Simulation summary

When RbAgCdSe2 [I-4m2, tetragonal] is calculated with DFT-PBEsol, the mean atomic volume is 26.4 A^3/atom.

When L10 VIr [P4/mmm, tetragonal] is calculated with TPSS, the calculated band gap is 0.00 eV.

When Y6AsPTe4 [P2/m] (1 + 1 superlattice) is calculated with DFT-r2SCAN, the average distance from P to its 6 nearest neighbors is 2.806 Å and the average distance from As to its 6 nearest neighbors is 2.876 Å.

We ran optB88-vdW on Rh4CuAl3 [Pmmm, orthorhombic] and found that its DOS within ~0.4 eV of E_F is 0.402 states/eV per atom.

We ran DFT-PBEsol on CoAgPtNiAl4 [Pmm2, orthorhombic] (SL with (m, n) = (2, 2)) and found that its mean atomic volume is 13.3 A^3/atom.

When WCo4Cu [F-43m, cubic] is calculated with DFT-PBEsol, the DOS within ~0.4 eV of E_F is 1.253 states/eV per atom.

When Ta4FeP [P4/mcc, tetragonal] is calculated with PBEsol+DMFT, the maximum PM-phase persistent d-shell moment is 0.235 μB, the maximum equal-time d-shell moment is 1.734 μB and the mass enhancement m*/m is 1.081.

We ran rev-vdW-DF2 on a free-standing 2D crystal of PbAt2 (parallel-stacked bilayer with At directly above non-interfacial At) and found that its IP is 6.04 eV.

When NbPd2Al [P63/mmc, hexagonal] is calculated with DFT-r2SCAN, the a is 4.249 Å, the c-axis lattice parameter is 8.246 Å, the ρ_calc is 8.572 g/cm^3, the average nearest-neighbour interatomic distance is 2.606 Å and the average distance from Nb to its 8 nearest neighbors is 2.794 Å.

We ran PET-OMat-S (machine-learned potential) on Mn2PtNi3 [P4/mmm, tetragonal] and found that its formation energy per atom is -0.07 eV atom⁻¹.

When HfTiBr3Cl3 [P31m, trigonal] (SL with (m, n) = (1, 1)) is calculated with r2SCAN+D3(BJ) (remark: doubtful: the k-mesh, or the interpolation on it, may be too coarse), the spin polarization near E_F is 68.84 % and the largest local magnetic moment (spin contribution) is 0.602 μB.

We ran DFT-r2SCAN on Zr4CuAs [P4/mcc, tetragonal] and found that its DOS within ~0.4 eV of E_F is 0.842 states/eV per atom.

When Ta2Cr3Co [R-3m, rhombohedral] is calculated with AM05, the DOS within ~0.4 eV of E_F is 1.300 states/eV per atom, the spin polarization near E_F is -0.63 % and the largest local magnetic moment (spin contribution) is 0.342 μB.

When BaSrAu2As2 [P-3m1, trigonal] (SL with (m, n) = (1, 1)) is calculated with DFT-PBEsol, the mean atomic volume is 25.5 A^3/atom.

When 2H-CuGaO2 [P63/mmc] is calculated with DFT-PBEsol (remark: doubtful), the reciprocal of the direction-averaged inverse hole effective mass is 3.427 m_e.

We ran DFT-HSE06 on Mn2Rh2Co2AlGa [P-4m2, tetragonal] (SL with (m, n) = (2, 2)) (remark: doubtful: it includes the strain energy of another functional's geometry) and found that its formation energy per atom is -0.57 eV atom⁻¹.

When CoNiFe2 [Imm2, orthorhombic] is calculated with PET-OMat-S (machine-learned potential), the mean atomic volume is 10.6 A^3/atom.

When CoPb2 [I4/mcm, tetragonal] is calculated with DFT-PBEsol, the mean atomic volume is 20.1 A^3/atom.

We ran HSE06+D3(BJ) on a free-standing 2D crystal of NiTe and found that its DOS within ~0.2 eV of E_F is 0.645 states/eV per atom.

We ran DFT-PBEsol on Y4GePTe2 [Cmmm] and found that its mean atomic volume is 25.7 A^3/atom.

We ran DFT-PBEsol on Ba4Cu3Ag3 [P2/m, monoclinic] (SL with (m, n) = (1, 1)) and found that its formation energy per atom is -0.04 eV atom⁻¹.

When a sheet of GeP (two layers, parallel, P over P) is calculated with HSE06+D3, the a is 3.614 Å, the average nearest-neighbour interatomic distance is 2.332 Å, the vertical height h between the lowest and highest atoms is 13.08 Å and the vertical separation of the two layer centers is 8.548 Å.

When Y2Pt4PbGe [P-3m1] (1 + 1 superlattice) is calculated with DFT-r2SCAN, the formation energy per atom is -0.93 eV atom⁻¹.

We ran DFT (LDA) on CsLaCdS3 [Cmcm, orthorhombic] and found that its formation energy per atom is -1.57 eV atom⁻¹.